Computed values

Au on Ga's site in zinc-blende GaP in F-43m (charge +1, spin 3/2, about Td symmetry, nucleus: P with 3 Ga at 2.36 to 2.37 Å and 1 Au at 2.42 Å, 2.42 Å from the atom with the most spin, mean of 4 alike) was studied in DD-PBE0 on HSE06 geometries (remark: the ground state is unsure; the isotropic part lacks core polarization), where its isotropic ³¹P hyperfine coupling constant equals 37.1 MHz and its dipolar ³¹P hyperfine coupling T (A∥ = A_iso + 2T) equals 28.7 MHz.